First-principles data

At the HSE level, AlIn5As2P4 (P1, #1) shows a longest center-to-vertex distance in the As coordination polyhedron of 2.646 Å.
According to DFT-LDA, O1-nickel(IV) oxide (uniaxial strain ε = +1.6% along [1-100]) (remark: doubtful: it relaxed to a cell whose proportions differ from the given one's by over 8%) has an electron effective mass of 0.72 m0.
According to GGA-PBEsol, AuSbSe (C2/m, #12) has a near-Fermi-level density of states (DOS, window half-width ≈ 0.2 eV) of 0.270 states/eV per atom.
At the GGA-PBEsol level, Hf3TiC2S2 (P-3m1) (-1.2% biaxial strain in the (0001) plane) (remark: doubtful: the average over energy may be far from the value at the Fermi level itself, and can even change the other way) shows a near-Fermi-level density of states (DOS, window half-width ≈ 0.4 eV) of 0.200 states/eV per atom.